DFT results

We ran GGA-PBEsol on cleavage along a (110) plane doped with Ni at Fe sites in Fe (space group Im$\bar{3}$m) (Ni coverage 4.55 atoms nm⁻² or 1 per 4 primitive 1×1 cells, no net cell charge, cleavage through a 1.97 Å interlayer gap) and found that its rigid decohesion energy at an opening of 2.2 Å is 5.015 J/m2 and its ideal work of separation (rigid, fully separated) is 5.492 J/m2.
We ran r²SCAN on (110) cleavage of Si (space group Fd$\bar{3}$m) (fracture between adjacent planes of atoms initially 1.92 Å apart) and found that its rigid decohesion energy at an opening of 0.15 Å is 0.095 J/m2, its rigid decohesion energy at an opening of 0.3 Å is 0.331 J/m2, its rigid decohesion energy at an opening of 0.45 Å is 0.652 J/m2, its rigid decohesion energy at an opening of 0.6 Å is 1.018 J/m2, its rigid decohesion energy at an opening of 0.72 Å is 1.324 J/m2 and its rigid decohesion energy at an opening of 0.8 Å is 1.528 J/m2.
We ran r²SCAN on (100) cleavage of Nb (space group Im$\bar{3}$m) (fracture between adjacent planes of atoms initially 1.65 Å apart) and found that its rigid decohesion energy at an opening of 1.4 Å is 3.199 J/m2, its rigid decohesion energy at an opening of 1.9 Å is 3.963 J/m2, its rigid decohesion energy at an opening of 2.6 Å is 4.637 J/m2, its rigid decohesion energy at an opening of 3.6 Å is 5.095 J/m2 and its ideal work of separation (rigid, fully separated) is 5.364 J/m2.
We ran r²SCAN on (110) cleavage of InP (space group F$\bar{4}$3m) (indium and phosphorus in the top layer of each fracture surface, split between planes spaced 2.09 Å apart) and found that its rigid decohesion energy at an opening of 1.05 Å is 1.220 J/m2, its rigid decohesion energy at an opening of 1.4 Å is 1.588 J/m2, its rigid decohesion energy at an opening of 1.9 Å is 1.922 J/m2, its rigid decohesion energy at an opening of 2.6 Å is 2.138 J/m2, its rigid decohesion energy at an opening of 3.6 Å is 2.229 J/m2 and its ideal work of separation (rigid, fully separated) is 2.260 J/m2.
When cleavage through a sheet of Te on Cu sites in the (111) plane of Cu (space group Fm-3m) (4.52 Te per nm² or 1 per 4 primitive cells of the plane, neutral cell, cut between atomic planes 2.06 Å apart) is calculated with r²SCAN, the rigid decohesion energy at an opening of 0.25 Å is 0.153 J/m2, the rigid decohesion energy at an opening of 0.45 Å is 0.396 J/m2, the rigid decohesion energy at an opening of 0.65 Å is 0.647 J/m2, the rigid decohesion energy at an opening of 0.9 Å is 0.921 J/m2, the rigid decohesion energy at an opening of 1.4 Å is 1.297 J/m2 and the rigid decohesion energy at an opening of 2.2 Å is 1.583 J/m2.
We ran r²SCAN on (110) cleavage of ZnS (space group F$\bar{4}$3m) (zinc and sulfur in the top layer of each fracture surface, split between planes spaced 1.91 Å apart) and found that its rigid decohesion energy at an opening of 1.05 Å is 1.151 J/m2, its rigid decohesion energy at an opening of 1.4 Å is 1.434 J/m2, its rigid decohesion energy at an opening of 1.9 Å is 1.668 J/m2, its rigid decohesion energy at an opening of 2.6 Å is 1.813 J/m2, its rigid decohesion energy at an opening of 3.6 Å is 1.875 J/m2 and its ideal work of separation (rigid, fully separated) is 1.893 J/m2.
When (111) cleavage with H occupying interstitial sites on the fracture plane in Al (space group Fm$\bar{3}$m) (29.04 H atoms/nm² (2 per primitive in-plane cell), charge-neutral supercell, cleaved between atomic layers 2.30 Å apart) is calculated with r²SCAN (remark: the guests by themselves already part the crystal), the ideal work of separation (rigid, fully separated) is 1.673 J/m2.
We ran r²SCAN on (111) cleavage of Mo (space group Im$\bar{3}$m) (fracture between adjacent planes of atoms initially 0.91 Å apart) and found that its rigid decohesion energy at an opening of 0.15 Å is 0.151 J/m2, its rigid decohesion energy at an opening of 0.3 Å is 0.552 J/m2, its rigid decohesion energy at an opening of 0.45 Å is 1.094 J/m2, its rigid decohesion energy at an opening of 0.6 Å is 1.710 J/m2, its rigid decohesion energy at an opening of 0.67 Å is 2.008 J/m2 and its rigid decohesion energy at an opening of 0.8 Å is 2.558 J/m2.